Calculated properties

When the nearest metal to an H on metal at interstitial H (charge -1) in amorphous InGaZnO4 quenched at 270 K/ps is calculated with HSE06 on r2SCAN geometries (remark: such values missed their lab check; a learned potential made the glass; some sites include a lasting rearrangement of the glass; most sites probably have a lower form), the magnitude of the ⁷¹Ga quadrupole coupling constant C_Q, averaged over 12 sites where the metal is Ga is 19.0 MHz, the lower end of the range of unsigned ⁷¹Ga quadrupole couplings C_Q at 12 such gallium sites is 6.3 MHz, the absolute ⁷¹Ga C_Q (highest of 12 sites where that metal is Ga) is 36.6 MHz, the standard deviation (1σ) of the magnitude of the ⁷¹Ga quadrupolar coupling constant C_Q over 12 sites where that atom is Ga is 10.6 MHz, the size of the quadrupole coupling C_Q of ⁷¹Ga (mean over the 5 sites where it's bonded to 3 O and 1 H) is 26.5 MHz and the size of the quadrupole coupling C_Q of ⁷¹Ga (mean over the 7 sites where it's bonded to 4 O and 1 H) is 13.7 MHz.
We ran HSE06 on r2SCAN geometries on the metal atom (of those within 4 Å) whose 1s level changes most at an O vacancy (charge +2) in amorphous In-Ga-Zn-O (In:Ga:Zn = 1:4:1) (remark: such values missed their lab check; a learned potential made the glass; some sites include a lasting rearrangement of the glass) and found that its magnitude of the ⁷¹Ga quadrupole coupling constant C_Q, averaged over 6 sites where the metal is Ga is 24.9 MHz, its lower end of the range of unsigned ⁷¹Ga quadrupole couplings C_Q at 6 such gallium sites is 9.3 MHz, its absolute ⁷¹Ga C_Q (highest of 6 sites where that metal is Ga) is 53.6 MHz and its standard deviation (1σ) of the magnitude of the ⁷¹Ga quadrupolar coupling constant C_Q over 6 sites where that atom is Ga is 15.7 MHz.